DFT results

* Zr2InSn (#123), substitutional cadmium on the indium site (CdIn), 1/8 substitution: DFT-HSE06 (remark: doubtful: it includes the strain energy of another functional's geometry) substitution energy 0.30 eV